GGA-PBEsol run on AgHfZn4 (P6/mmm), on the lattice of MgHfZn4 finished: resistivity times mean free path, ρλ (along c) = 8.854 10⁻¹⁶ Ω m²
r²SCAN run on SrAu2ZnSn (I-4m2) finished: resistivity times mean free path, ρλ (along c) = 20.73 10⁻¹⁶ Ω m²
r²SCAN run on Ca2AgIn (P4/mmm) finished: resistivity times mean free path, ρλ (along c) = 14.98 10⁻¹⁶ Ω m²
r²SCAN run on YNb2Ru3 (P4/mmm) finished: resistivity times mean free path, ρλ (along c) = 10.81 10⁻¹⁶ Ω m²
BEEF-vdW run on RhPdZnAl (P4mm) finished: resistivity times mean free path, ρλ (along c) = 15.82 10⁻¹⁶ Ω m²
r²SCAN run on WMo5 (P-3m1) finished: resistivity times mean free path, ρλ (along c) = 6.619 10⁻¹⁶ Ω m²
r²SCAN run on Zr2Mo (P-3m1), on the lattice of Ta2Mo finished: resistivity times mean free path, ρλ (along c) = 7.080 10⁻¹⁶ Ω m²
GGA-PBEsol run on AlB2-type zirconium diboride finished: resistivity times mean free path, ρλ (along c) = 24.13 10⁻¹⁶ Ω m²
r²SCAN run on Mo3W2Al (P4/mmm) finished: resistivity times mean free path, ρλ (along c) = 24.47 10⁻¹⁶ Ω m²
r²SCAN run on SrCuIn3 (I4mm) finished: resistivity times mean free path, ρλ (along c) = 14.97 10⁻¹⁶ Ω m²
r²SCAN run on ZrAuGa (P6_3mc) finished: resistivity times mean free path, ρλ (along c) = 36.26 10⁻¹⁶ Ω m²
GGA-PBEsol run on SrMgAg (P4/nmm), on the lattice of SrMgZn finished: resistivity times mean free path, ρλ (along c) = 21.71 10⁻¹⁶ Ω m²
GGA-PBEsol run on Hf2ZrCN (R3m) finished: resistivity times mean free path, ρλ (along c) = 18.33 10⁻¹⁶ Ω m²
r²SCAN run on Ag2Zr2Zn (I4/mmm) finished: resistivity times mean free path, ρλ (along c) = 14.29 10⁻¹⁶ Ω m²
GGA-PBEsol run on Au2In3Sb (P-4m2) finished: resistivity times mean free path, ρλ (along c) = 16.03 10⁻¹⁶ Ω m²
r²SCAN run on AuPd4In (P3m1) finished: resistivity times mean free path, ρλ (along c) = 19.56 10⁻¹⁶ Ω m²